{"compound": "titanium (Ti)", "space_group": "P6_3/mmc", "system": "substitutional Sc on the Ti site at the maximum of the generalized stacking fault energy (GSFE) curve for 1/3[-12-10] slip on the (10-10) plane", "method": "DFT (r2SCAN)", "remark": "this method probably overstates the magnetism", "magnetic moment of Sc at the site nearest the fault plane [μ_B]": 0.08, "μ(Sc) far from the fault [μ_B]": 0.00}